Simulation summary

With PET-OMAD-S+D3(BJ) (machine-learned potential), we obtain for an ultrathin sheet of Hf2ZrS3Se3 (space group Cm) (thickness 1 layer) a cleaving energy of 0.7 J m⁻².
With r2SCAN, we obtain for the (100) face of β-germanium telluride (6.0 Å thick layer) (remark: doubtful: it includes the strain energy of another functional's geometry) a surface energy γ of 0.1 J m⁻².